the lithium lutetium niobium oxide LiLu2NbO6 (space group R3) was studied in DFT-r2SCAN (remark: doubtful), where its mean electron mass equals 3.14 electron masses.
Mg3Zn2S3Se2 (space group Cm) was studied in DFT-PBEsol, where its mean electron mass equals 0.19 electron masses.
Within DFT-r2SCAN, Mg3Cd2ZnS6 (space group P3m1) is found to have a mean electron mass of 0.25 electron masses.
Within WC, LiScNiSi (space group F-43m) (remark: doubtful) is found to have a mean electron mass of 0.92 electron masses.
the strontium calcium tin selenide SrCaSn4Se6 (space group C2/m) was studied in optB86b-vdW (remark: doubtful), where its mean electron mass equals 0.17 electron masses.
the copper cobalt bromide Cu2CoBr4 (space group I-42m) was studied in DFT-r2SCAN (remark: doubtful: two programs disagree under PBEsol), where its mean electron mass equals 4.73 electron masses.
Within AK13, SrMgO2 (space group P4/nmm) is found to have a mean electron mass of 0.70 electron masses.
the cadmium mercury telluride CdHg5Te6 (space group P31m) was studied in DFT-HSE06 (remark: doubtful: the gap is so narrow that the bands may be inverted), where its mean electron mass equals 0.02 electron masses.